[r2SCAN+rVV10] monoclinic TlF3·H2O(001) surface in Cm: γ_surf = 0.52 J m⁻²
[r2SCAN] orthorhombic Ce7Y2Pt2Pa2O24 in Imm2: incompressibility = 186 GPa
[DD-r2SCANH with spin-orbit coupling] SiI2 in P63/m: DD-r²SCANH direct–fundamental gap difference Eg,dir − Eg = 0.00 eV
[r2SCAN] AlB12C6N10 in Pmm2: net magnetic moment μ = 0.00 μ_B/atom